Simulation summary

## (101) face of α-cristobalite (SiO2) bearing 4.9 single silanols (≡Si–OH) per square nanometre, reaction O-NbF4* + H2O → O-NbF3(OH)* + HF (co-reactant's ligand exchange; following O-H* + NbF5 → O-NbF4* + HF; the grafted Nb is bonded to one O and one OH of the surface), simulation cell of area 1.63 nm²
r²SCAN+rVV10 results
remark: not checked against measurements
E_ads before reaction (negative = bound): -0.97 eV
reaction energy from separated reactants to separated products: 0.46 eV
ΔE from infinitely separated reactants to infinitely separated products for the best of the sites tested: 0.22 eV
reaction energy ΔEr before product desorption, referenced to the separated reactants: -0.11 eV
energy required to desorb the gaseous product: 0.57 eV